Computed values

Formula; System; Method; Remark; log10 of the uptake rate ratio of Cu(111) to SiO2 at 150 °C; log10 of the uptake rate ratio of Cu(111) to SiO2 at 250 °C; log10 of the uptake rate ratio of Cu(111) to SiO2 at 350 °C
bare Cu(111) vs. a-SiO2 (4.1 OH/nm²); initial uptake of triisobutylaluminium with no inhibitor, partial pressure of the precursor: 10 Pa; transition-state theory on optB88-vdW//r²SCAN+rVV10 (no better than guessing on published processes); "r2SCAN+rVV10 missed its lab check on sticking probabilities; first steps on ideal surfaces, not a film's selectivity; one patch of a glass that a learned potential made; the slab has a lower form; this approach missed its lab check on selectivity; uptake on Cu(111) may be too high"; 0.0; 0.0; -0.3